formula & symmetry & case & method & remark & result \\
\hline
ScAg$_{2}$Zn & Fm-3m & - & DFT (r2SCAN) & - & calculated band gap 0.0 eV \\
RhZn2Ga & P21/m & +1% biaxial strain in the (001) plane, other dimensions held & DFT (r2SCAN) & - & density of states within about 0.2 eV of the Fermi level 0.360 states/eV per atom; energy relative to the unstrained cell 2.423 meV/atom; mean in-plane stress, positive in tension 2.909 GPa \\
TiZr$_{3}$S$_{4}$Se$_{4}$ & P3m1 & -0.5% uniaxial strain along [1-100] & rev-vdW-DF2 & - & energy relative to the unstrained cell 0.238 meV/atom; uniaxial stress, positive in tension -0.575 GPa \\
Ag$_{6}$Si$_{2}$O$_{7}$ & C2/m & - & sX-LDA & - & calculated smallest direct gap 1.481 eV \\
BeHg3Se2Te2 & Cmm2 & - & DFT (r2SCAN) & - & mean electron mass 0.05 electron masses \\
Ag3ClI2 & Imm2 & - & DFT (r2SCAN) & - & transverse speed of sound in a polycrystal 0.851 km/s; elastic Debye temperature 90.54 K \\
Mn$_{6}$Si & R-3m & - & HSEsol & - & calculated band gap 0.0 eV \\
Zr$_{2}$Ru$_{3}$PdSi$_{2}$Ge & Amm2 & - & WC & doubtful: the average over energy may be far from the value at the Fermi level itself, and can even change the other way & density of states within about 0.2 eV of the Fermi level 0.661 states/eV per atom \\